Simulation summary

| compound | symmetry | system | theory | remark | result |
|---|---|---|---|---|---|
| Ni3FeS4 | P-43m | - | PBEsol | - | volume per atom 16.0 A^3/atom |
| La2GeBr2 | P-3m1 | on the lattice of La2SiBr2 | vdW-DF-C09 | - | B0 33 GPa |
| Co4Pt3Fe4Mn | Pmmm | - | PBEsol | doubtful: it relaxed to a cell whose proportions differ from the given one's by over 8% | density of states N(E) averaged over approximately EF ± 0.4 eV 1.087 states/eV per atom; electron spin polarization in an energy window around EF -19.11 %; G_VRH 95.89 GPa; polycrystalline Young's modulus (Hill) 249.1 GPa; highest spin magnetic moment among all atomic sites 3.179 Bohr magnetons; νH 0.299 |
| ordered Ca0.5Sr0.5ZrO3 | I-42m | at 4 GPa | HSE06 | - | calculated band-gap energy 5.44 eV |
| Sc3O | P6322 | +1.5% biaxial strain in the (0001) plane | PET-OMAD-S (machine-learned potential) | - | strain-induced change in total energy 4.148 meV/atom; mean in-plane normal stress in the tension-positive convention 2.544 GPa |
| Pd9FeTi2 | P4/mmm | - | PBEsol | - | calculated band-gap energy 0.00 eV |
| LiGaTe2 (lithium gallium telluride) | I4/mcm | - | vdW-DF-cx | - | density of states N(E) averaged over approximately EF ± 0.2 eV 0.094 states/eV per atom |
| MoWNbS6 | P3m1 | -1.5% uniaxial strain along [11-20] | HSE06+D3(BJ) | - | volume per atom 16.8 A^3/atom |